β-Si3N4(0001) with mixed OH/NH termination (6.0 and 6.0 groups per nm², respectively), reaction O-H* + MoO2Cl2 → O-MoO2Cl* + HCl at a full inhibitor layer of (dimethylamino)trimethylsilane (bound by SiMe3(NMe2) + H* → SiC3H9* + C2H7N; 2.0 per nm²), less one molecule per cell,, 10 Pa gas pressure, 1.50 nm² cell by transition-state theory on r²SCAN+rVV10 (remark: not checked against measurements; the slab has a lower form; with estimated vibrations) => log10 of the rate constant of desorption of the gaseous product in s⁻¹ (400 °C) 12.7, log10 of the reaction probability per collision (400 °C) -3.6
OH-terminated amorphous SiO2 (4.1 OH nm⁻²), reaction O-H* + HBpin → O-B(pin)* + H2 (HBpin = pinacolborane), 10 Pa gas pressure, 1.45 nm² cell by transition-state theory on HSE06-D3(BJ)//r²SCAN+rVV10 (remark: not checked against measurements; one patch of a glass that a learned potential made; the slab has a lower form) => log10 of the rate constant of desorption of the gaseous product in s⁻¹ (250 °C) 12.8
OH-terminated amorphous Al2O3 (7.2 OH nm⁻²), reaction C4H4N* + H* → pyrrole at a full inhibitor layer of pyrrole (bound by pyrrole + OH* → C4H4N* + H2O; 2.7 per nm²), supercell area of 1.11 nm² by transition-state theory on r²SCAN+rVV10 (remark: this method missed its lab check on layers' densities and losses; one patch of a glass that a learned potential made; the slab has a lower form) => log10 of the rate constant of desorption of the gaseous product in s⁻¹ (250 °C) 10.9